Computed values

An O atom (bonded to 2 In and 2 Zn; 2.83 Å from the defect) at an O vacancy holding one H (charge -1; as H on metal; the missing O was bonded to 4 Zn; nearest metals Zn at 1.6 Å, Zn at 1.6 Å, Zn at 1.8 Å, Zn at 2.1 Å and Zn at 3.3 Å) in amorphous In-Zn oxide (In:Zn = 1:2) was studied in r2SCAN meta-GGA (remark: not checked against measurements; a learned potential made the glass; it may ionize in a larger cell; metals trap two of the electrons, and in HSE06 such forms are almost never as stable as charge +1; without the cell's charged background, about 0.2 eV higher per unit of positive charge; with the core hole its sign may differ), where its initial-state O 1s core-level shift (CLS) from the mean O binding energy in the defect-free film equals 0.01 eV and its O 1s binding energy shift in the initial-state approximation, relative to the same atom without the defect equals -0.04 eV. An O atom (bonded to 1 In and 3 Zn; 3.91 Å from the defect) at an O vacancy (charge 0; the missing O was bonded to 3 In and 1 Zn; nearest metals Zn at 1.6 Å, In at 2.1 Å, In at 2.3 Å, In at 2.8 Å and In at 2.9 Å) in amorphous In-Ga-Zn-O (In:Ga:Zn = 5:1:6) was studied in r2SCAN meta-GGA (remark: not checked against measurements; a learned potential made the glass; with the core hole its sign may differ), where its initial-state O 1s core-level shift (CLS) from the mean O binding energy in the defect-free film equals -0.32 eV and its O 1s binding energy shift in the initial-state approximation, relative to the same atom without the defect equals -0.17 eV. Within r2SCAN meta-GGA, an O atom (bonded to 4 In; 3.10 Å from the defect) at an O vacancy holding one H (charge -1; as H on metal; the missing O was bonded to 3 In and 1 Ga; nearest metals Ga at 1.6 Å, In at 1.8 Å, In at 2.3 Å, In at 2.7 Å and In at 3.4 Å) in amorphous In-Ga-Zn-O (In:Ga:Zn = 3:1:1) (remark: not checked against measurements; a learned potential made the glass; metals trap two of the electrons, and in HSE06 such forms are almost never as stable as charge +1; without the cell's charged background, about 0.2 eV higher per unit of positive charge; with the core hole its sign may differ) is found to have an initial-state O 1s core-level shift (CLS) from the mean O binding energy in the defect-free film of 0.01 eV and an O 1s binding energy shift in the initial-state approximation, relative to the same atom without the defect of 0.04 eV. An O atom (bonded to 2 Ga and 1 Zn; 3.82 Å from the defect) at an O vacancy with two H 3.4 and 5.8 Å away (charge +2; as one H on metal and a hydroxyl; the missing O was bonded to 2 Ga and 1 Zn; the metals nearest to the vacant site are Ga at 1.7 Å, Ga at 2.0 Å, Zn at 2.2 Å, Ga at 3.3 Å and Zn at 3.4 Å) in amorphous Ga-Zn oxide (Ga:Zn = 2:1) was studied in r2SCAN meta-GGA (remark: not checked against measurements; a learned potential made the glass; includes a lasting rearrangement of the glass; without the cell's charged background, about 0.2 eV higher per unit of positive charge; with the core hole its sign may differ), where its initial-state O 1s core-level shift (CLS) from the mean O binding energy in the defect-free film equals 0.17 eV and its O 1s binding energy shift in the initial-state approximation, relative to the same atom without the defect equals 0.68 eV. Within r2SCAN meta-GGA, an O atom (bonded to 1 In, 1 Ga and 2 Zn; 3.87 Å from the defect) at an O vacancy (charge +2; the missing O was bonded to 4 In; nearest metals In at 2.3 Å, In at 2.4 Å, In at 2.4 Å, Zn at 2.8 Å and In at 3.3 Å) in amorphous In-Ga-Zn-O (In:Ga:Zn = 1:1:2) (remark: not checked against measurements; a learned potential made the glass; includes a lasting rearrangement of the glass; without the cell's charged background, about 0.2 eV higher per unit of positive charge; with the core hole its sign may differ) is found to have an initial-state O 1s core-level shift (CLS) from the mean O binding energy in the defect-free film of -0.08 eV and an O 1s binding energy shift in the initial-state approximation, relative to the same atom without the defect of -0.20 eV. Within r2SCAN meta-GGA, an O atom (bonded to 2 In and 2 Ga; 3.36 Å from the defect) at interstitial H (charge +1; as a hydroxyl; nearest metals Ga at 2.4 Å, In at 2.6 Å, In at 2.7 Å, In at 2.9 Å and Ga at 3.1 Å) in amorphous In-Ga mixed oxide with a molar In-to-Ga ratio of 1:2 (remark: not checked against measurements; a learned potential made the glass; without the cell's charged background, about 0.2 eV higher per unit of positive charge; with the core hole its sign may differ) is found to have an initial-state O 1s core-level shift (CLS) from the mean O binding energy in the defect-free film of -0.04 eV and an O 1s binding energy shift in the initial-state approximation, relative to the same atom without the defect of 0.15 eV. Within r2SCAN meta-GGA, an O atom (bonded to 5 Zn; 2.71 Å from the defect) at an O vacancy (charge 0; the missing O was bonded to 2 In and 2 Zn; nearest metals In at 1.5 Å, Zn at 2.0 Å, In at 2.5 Å, Zn at 2.5 Å and Zn at 3.3 Å) in amorphous In-Zn mixed oxide with a molar In-to-Zn ratio of 1:5 (remark: not checked against measurements; a learned potential made the glass; includes a lasting rearrangement of the glass; with the core hole its sign may differ) is found to have an initial-state O 1s core-level shift (CLS) from the mean O binding energy in the defect-free film of -0.12 eV and an O 1s binding energy shift in the initial-state approximation, relative to the same atom without the defect of 0.02 eV. Within r2SCAN meta-GGA, an O atom (bonded to 3 In; 2.90 Å from the defect) at an O vacancy holding one H (charge +1; as H on metal; the missing O was bonded to 2 In and 1 Ga; nearest metals Ga at 1.9 Å, In at 2.3 Å, In at 2.6 Å, In at 3.2 Å and In at 3.4 Å) in amorphous In-Ga mixed oxide with a molar In-to-Ga ratio of 2:1 (remark: not checked against measurements; a learned potential made the glass; without the cell's charged background, about 0.2 eV higher per unit of positive charge; with the core hole its sign may differ) is found to have an initial-state O 1s core-level shift (CLS) from the mean O binding energy in the defect-free film of -0.18 eV and an O 1s binding energy shift in the initial-state approximation, relative to the same atom without the defect of 0.12 eV. Within r2SCAN meta-GGA, an O atom (neighbours Ga at 1.86 Å (which has 4 O), In at 2.24 Å (5 O), In at 2.26 Å (7 O), In at 2.32 Å (5 O)) in amorphous In-Ga-Zn-O (In:Ga:Zn = 3:2:1) (pristine, quenched model 6) (remark: not checked against measurements; a learned potential made the glass) is found to have an initial-state O 1s core-level shift (CLS) from the mean O binding energy in the defect-free film of 0.00 eV. Within r2SCAN meta-GGA, an O atom (bonded to 2 Ga and 1 Zn; 2.86 Å from the defect) at an O vacancy with one H 2.6 Å away (charge -1; as H on metal; the missing O was bonded to 2 In and 2 Zn; the metals nearest to the vacant site are In at 1.6 Å, In at 2.0 Å, Zn at 2.2 Å, Zn at 2.3 Å and Ga at 3.4 Å) in low-density a-InGaZnO$_{4}$ model with ρ = 5.24 g·cm⁻³ (remark: not checked against measurements; a learned potential made the glass; metals trap two of the electrons, and in HSE06 such forms are almost never as stable as charge +1; without the cell's charged background, about 0.2 eV higher per unit of positive charge; with the core hole its sign may differ) is found to have an initial-state O 1s core-level shift (CLS) from the mean O binding energy in the defect-free film of -0.38 eV and an O 1s binding energy shift in the initial-state approximation, relative to the same atom without the defect of 0.23 eV. An O atom (bonded to 2 Ga and 1 Zn; 2.53 Å from the defect) at an O vacancy holding one H (charge -1; as H on metal; the missing O was bonded to 1 Ga and 3 Zn; nearest metals Zn at 1.7 Å, Ga at 1.7 Å, Zn at 1.8 Å, Zn at 2.1 Å and Zn at 3.7 Å) in amorphous Ga-Zn oxide (Ga:Zn = 1:1) was studied in r2SCAN meta-GGA (remark: not checked against measurements; a learned potential made the glass; it may ionize in a larger cell; metals trap two of the electrons; without the cell's charged background, about 0.2 eV higher per unit of positive charge; with the core hole its sign may differ), where its initial-state O 1s core-level shift (CLS) from the mean O binding energy in the defect-free film equals -0.55 eV and its O 1s binding energy shift in the initial-state approximation, relative to the same atom without the defect equals 0.18 eV. An O atom (bonded to 4 In; 2.95 Å from the defect) at an O vacancy (charge +2; the missing O was bonded to 4 In; nearest metals In at 2.1 Å, In at 2.2 Å, In at 2.4 Å, In at 2.6 Å and In at 3.5 Å) in amorphous In-Ga mixed oxide with a molar In-to-Ga ratio of 3:1 was studied in r2SCAN meta-GGA (remark: not checked against measurements; a learned potential made the glass; the structure isn't a minimum in HSE06; without the cell's charged background, about 0.2 eV higher per unit of positive charge; with the core hole its sign may differ), where its initial-state O 1s core-level shift (CLS) from the mean O binding energy in the defect-free film equals 0.30 eV and its O 1s binding energy shift in the initial-state approximation, relative to the same atom without the defect equals 0.01 eV. An O atom (bonded to 2 In, 1 Ga and 1 Zn; 2.86 Å from the defect) at an O vacancy (charge 0; the missing O was bonded to 1 In and 2 Ga; nearest metals Ga at 1.1 Å, Ga at 1.7 Å, In at 2.6 Å, In at 3.0 Å and Zn at 3.3 Å) in amorphous In-Ga-Zn-O (In:Ga:Zn = 2:1:1) was studied in r2SCAN meta-GGA (remark: not checked against measurements; a learned potential made the glass; with the core hole its sign may differ), where its initial-state O 1s core-level shift (CLS) from the mean O binding energy in the defect-free film equals 0.38 eV and its O 1s binding energy shift in the initial-state approximation, relative to the same atom without the defect equals -0.12 eV. An O atom (bonded to 1 In, 2 Ga and 1 Zn; 2.63 Å from the defect) at interstitial H (charge -1; as H on metal; nearest metals In at 1.7 Å, Ga at 2.6 Å, In at 2.7 Å, Ga at 2.8 Å and Zn at 2.8 Å) in amorphous In-Ga-Zn oxide (In:Ga:Zn = 1:4:1) was studied in r2SCAN meta-GGA (remark: not checked against measurements; a learned potential made the glass; usually not the lowest form at this charge; without the cell's charged background, about 0.2 eV higher per unit of positive charge; with the core hole its sign may differ), where its initial-state O 1s core-level shift (CLS) from the mean O binding energy in the defect-free film equals 0.10 eV and its O 1s binding energy shift in the initial-state approximation, relative to the same atom without the defect equals -0.58 eV. An O atom (bonded to 4 In; 3.99 Å from the defect) at an O vacancy (charge +2; the missing O was bonded to 4 In; nearest metals In at 2.4 Å, In at 2.4 Å, In at 2.5 Å, In at 2.6 Å and Zn at 3.7 Å) in amorphous In-Zn mixed oxide with a molar In-to-Zn ratio of 5:1 was studied in r2SCAN meta-GGA (remark: not checked against measurements; a learned potential made the glass; without the cell's charged background, about 0.2 eV higher per unit of positive charge; with the core hole its sign may differ), where its initial-state O 1s core-level shift (CLS) from the mean O binding energy in the defect-free film equals -0.10 eV and its O 1s binding energy shift in the initial-state approximation, relative to the same atom without the defect equals 0.24 eV. An O atom (bonded to 3 Ga; 3.32 Å from the defect) at an O vacancy (charge +2; the missing O was bonded to 3 Ga; nearest metals Ga at 2.4 Å, Ga at 2.5 Å, Ga at 2.7 Å, Ga at 3.1 Å and Ga at 3.7 Å) in amorphous Ga2O3 was studied in r2SCAN meta-GGA (remark: not checked against measurements; a learned potential made the glass; includes a lasting rearrangement of the glass; without the cell's charged background, about 0.2 eV higher per unit of positive charge; with the core hole its sign may differ), where its initial-state O 1s core-level shift (CLS) from the mean O binding energy in the defect-free film equals -0.36 eV and its O 1s binding energy shift in the initial-state approximation, relative to the same atom without the defect equals -0.15 eV. An O atom (bonded to 3 Ga; 3.91 Å from the defect) at an O vacancy (charge 0; the missing O was bonded to 3 Ga; nearest metals Ga at 1.5 Å, Ga at 1.8 Å, Ga at 2.4 Å, Ga at 2.9 Å and In at 3.6 Å) in amorphous In-Ga oxide (In:Ga = 1:5) was studied in r2SCAN meta-GGA (remark: not checked against measurements; a learned potential made the glass; with the core hole its sign may differ), where its initial-state O 1s core-level shift (CLS) from the mean O binding energy in the defect-free film equals 0.22 eV and its O 1s binding energy shift in the initial-state approximation, relative to the same atom without the defect equals -0.01 eV. An O atom (bonded to 2 In, 1 Ga and 1 Zn; 3.35 Å from the defect) at an O vacancy with one H 3.5 Å away (charge -1; as H on metal; the missing O was bonded to 2 In and 1 Zn; the metals nearest to the vacant site are In at 1.6 Å, Zn at 1.7 Å, Zn at 1.8 Å, In at 3.6 Å and Zn at 4.0 Å) in amorphous In-Ga-Zn oxide (In:Ga:Zn = 2:1:2) was studied in r2SCAN meta-GGA (remark: not checked against measurements; a learned potential made the glass; metals trap two of the electrons, and in HSE06 such forms are almost never as stable as charge +1; without the cell's charged background, about 0.2 eV higher per unit of positive charge; with the core hole its sign may differ), where its initial-state O 1s core-level shift (CLS) from the mean O binding energy in the defect-free film equals -0.19 eV and its O 1s binding energy shift in the initial-state approximation, relative to the same atom without the defect equals -0.24 eV. An O atom (bonded to 4 In; 3.82 Å from the defect) at interstitial H (charge +1; as a hydroxyl; nearest metals In at 2.7 Å, In at 2.7 Å, In at 2.7 Å, In at 3.2 Å and In at 3.8 Å) in In$_{2}$O$_{3}$ (amorphous) was studied in r2SCAN meta-GGA (remark: not checked against measurements; a learned potential made the glass; the structure isn't a minimum in HSE06; without the cell's charged background, about 0.2 eV higher per unit of positive charge; with the core hole its sign may differ), where its initial-state O 1s core-level shift (CLS) from the mean O binding energy in the defect-free film equals -0.04 eV and its O 1s binding energy shift in the initial-state approximation, relative to the same atom without the defect equals 0.20 eV. Within r2SCAN meta-GGA, an O atom (bonded to 4 Zn; 3.07 Å from the defect) at an O vacancy holding two H (charge 0; as two H on metals; the missing O was bonded to 4 Zn; nearest metals Zn at 1.6 Å, Zn at 1.8 Å, Zn at 2.3 Å, Zn at 2.6 Å and Zn at 3.4 Å) in amorphous Ga-Zn mixed oxide with a molar Ga-to-Zn ratio of 1:2 (remark: not checked against measurements; a learned potential made the glass; with the core hole its sign may differ) is found to have an initial-state O 1s core-level shift (CLS) from the mean O binding energy in the defect-free film of 0.50 eV and an O 1s binding energy shift in the initial-state approximation, relative to the same atom without the defect of -0.31 eV. An O atom (bonded to 3 In and 1 Zn; 3.76 Å from the defect) at an O vacancy holding one H (charge +1; as H on metal; the missing O was bonded to 2 In and 2 Zn; nearest metals Zn at 2.2 Å, Zn at 2.3 Å, In at 2.3 Å, In at 2.6 Å and In at 3.0 Å) in amorphous In-Zn mixed oxide with a molar In-to-Zn ratio of 2:1 was studied in r2SCAN meta-GGA (remark: not checked against measurements; a learned potential made the glass; without the cell's charged background, about 0.2 eV higher per unit of positive charge; with the core hole its sign may differ), where its initial-state O 1s core-level shift (CLS) from the mean O binding energy in the defect-free film equals -0.01 eV and its O 1s binding energy shift in the initial-state approximation, relative to the same atom without the defect equals -0.04 eV. An O atom (neighbours Ga at 1.90 Å (which has 4 O), Ga at 1.90 Å (4 O), Zn at 2.00 Å (4 O), Zn at 2.15 Å (4 O)) in amorphous In-Ga-Zn oxide (In:Ga:Zn = 2:3:1) (defect-free, quenched sample 8) was studied in r2SCAN meta-GGA (remark: not checked against measurements; a learned potential made the glass), where its initial-state O 1s core-level shift (CLS) from the mean O binding energy in the defect-free film equals 0.87 eV. Interstitial H (charge -1; with two electrons trapped on metals) in amorphous In-Ga-Zn oxide (In:Ga:Zn = 1:3:6) was studied in r2SCAN meta-GGA (remark: not checked against measurements; a learned potential made the glass; without the cell's charged background, about 0.2 eV higher per unit of positive charge; with the core hole its sign may differ; some sites may ionize in a larger cell; some sites include a lasting rearrangement of the glass; most sites are probably less stable than at charge +1), where its O 1s core-level shift ΔE$_{B}$ in the initial-state approximation, averaged over O within 4 Å of the defect excluding hydroxyl groups and referenced to those atoms without the defect (mean value for 32 sites) equals -0.09 eV, its initial-state O 1s core-electron binding energy shift (ΔCEBE) from the same atoms in the defect-free host, averaged over non-hydroxyl O within 4 Å of the defect, minimum of 32 sites sampled equals -0.34 eV and its initial-state O 1s binding energy shift (averaged over non-hydroxyl O within 4 Å of the defect, relative to the same atoms in the defect-free structure, maximum of 32 sites) equals 0.17 eV. Within r2SCAN meta-GGA, an O atom (bonded to 2 In and 2 Ga; 2.73 Å from the defect) at an O vacancy holding one H (charge +1; as H on metal; the missing O was bonded to 1 In and 2 Ga; nearest metals Ga at 1.6 Å, Ga at 2.8 Å, In at 2.8 Å, In at 2.9 Å and Zn at 3.2 Å) in amorphous In-Ga-Zn-O (In:Ga:Zn = 1:2:1) (remark: not checked against measurements; a learned potential made the glass; without the cell's charged background, about 0.2 eV higher per unit of positive charge; with the core hole its sign may differ) is found to have an initial-state O 1s core-level shift (CLS) from the mean O binding energy in the defect-free film of 0.46 eV and an O 1s binding energy shift in the initial-state approximation, relative to the same atom without the defect of 0.11 eV.